Calculated properties

C28H22O2S4 [No. 14] by DFT-LDA => effective mass of electrons 2.94 m_e
Cs2MgCdAg2S4 [C222] by DFT-LDA => effective mass of electrons 0.36 m_e
ReCuO4 [No. 110] by MVS => effective mass of electrons 5.26 m_e
HfGa2BaO6 [No. 148] by WC => effective mass of electrons 0.40 m_e
2H-YCuO2 [P63/mmc] by MVS (remark: doubtful) => effective mass of electrons 0.76 m_e
CF4 [No. 36], at 3 GPa by r2SCAN+rVV10 => effective mass of electrons 0.65 m_e
NaHS [Pmc21] by GGA-PBEsol => effective mass of electrons 0.42 m_e
NiRbCsI5 [No. 44] by r²SCAN => effective mass of electrons 1.41 m_e
Be3Pb3S2Se4 [No. 8], +1.5% uniaxial strain along [010] by GGA-PBEsol (remark: doubtful) => effective mass of electrons 0.75 m_e
Mo2PbBaO8 [No. 82] by HSE => effective mass of electrons 1.20 m_e
In2CaS4 [No. 97] by GGA-PBEsol => effective mass of electrons 0.27 m_e
Fr2NaLiTe2 [P-4m2] by r²SCAN => effective mass of electrons 0.22 m_e